{"formula": "Mo-terminated A15 Mo3Al(001) / 7 atomic planes of N-terminated rock-salt TiN(111) / Mo-terminated A15 Mo3Al(001) junction", "case": "listed from the bottom up, matched at 3:10:3 surface cells, strained by up to 3.1%, close-packed rows parallel", "xc": "PBEsol + Landauer transport", "remark": "the same calculation in r2SCAN missed its lab check on sharp joins of pure metals; an idealized interface; may not be converged; a lower structure may exist", "ASR (area-specific resistance) [fΩ m²]": 4.85, "⟨R⟩, average electron reflection probability [%]": 73.8, "areal Landauer conductance [×10¹⁵ S/m²]": 0.1522}
{"formula": "wurtzite AlN with Ca on 8.33% of the cation sites and Zr on 8.33% of the cation sites", "case": "(0001) film at -1% biaxial strain, one quasi-random Al40Ca4Zr4N48 cell", "xc": "r²SCAN", "remark": "the same calculation in r2SCAN+rVV10 missed its lab check", "kt² [%]": 6.4}
{"formula": "wurtzite AlN with La on 16.7% of the cation sites, with the dopants filling whole columns along c", "case": "stress-free, Al40La8N48 cell", "xc": "HSE06", "remark": "the same calculation in r2SCAN+rVV10 missed its lab check", "electronic dielectric constant in the basal plane": 4.91, "high-frequency relative permittivity ε∞ along c": 4.86}
{"formula": "non-crystalline InGaZnO4", "case": "Ga atom (bonded to 4 O; 3.09 Å from the defect) at an O vacancy (charge +2; the missing O was bonded to 3 In and 1 Zn; nearest metals In at 2.2 Å, Zn at 2.3 Å, In at 2.4 Å, In at 2.6 Å and Ga at 3.1 Å)", "xc": "HSE06 on r²SCAN geometries", "remark": "such values missed their lab check; a learned potential made the glass", "⁷¹Ga quadrupole coupling constant (C_Q) [MHz]": -19.5}